Computed values

We ran PBEsol on tetragonal Al2ZnAuLa (space group I-4m2) and found that its formation energy is -0.57 eV/atom.
When tetragonal HgBaSbH (space group P4/nmm) is calculated with r2SCAN, the formation energy is -0.59 eV/atom.